According to r²SCAN, the (010) surface plane of calcium platinum silicide (CaPtSi) (Pnma, no. 62) (4.3 Å film) has a surface energy of 0.9 J/m². According to r²SCAN, the (112̄0) surface plane of tantalum tungsten molybdenum carbide (TaWMo₂C₄) (P3m1, no. 156) (4.4 Å film) has a surface energy of 3.5 J/m². At the HSE level, a (110)-oriented intermetallic NbNi surface (P4/mmm, no. 123) (5.7 Å film) (remark: doubtful: it includes the strain energy of another functional's geometry) shows a surface energy of 2.4 J/m². At the BEEF-vdW level, the (001) surface plane of silver copper antimonide (AgCuSb) (I4/mmm, no. 139) (12.6 Å film) (remark: doubtful: it includes the strain energy of another functional's geometry) shows a surface energy of 0.4 J/m². At the r²SCAN level, the (110) surface plane of AlN (aluminum nitride) (P4₂/mnm, no. 136) (13.1 Å film) shows a surface energy of 2.6 J/m². At the GGA-PBEsol level, the (110) surface of Ni4Zn (I4/m) (11.8 Å film) shows a surface energy of 2.8 J/m². According to r²SCAN, a (112̄0)-oriented intermetallic Be₆NiZn surface (R3̄m, no. 166) (7.3 Å film) has a surface energy of 1.8 J/m². According to r²SCAN, a (100)-oriented intermetallic YScNi₂Zn surface (Imm2, no. 44) (10.3 Å film) has a surface energy of 1.6 J/m².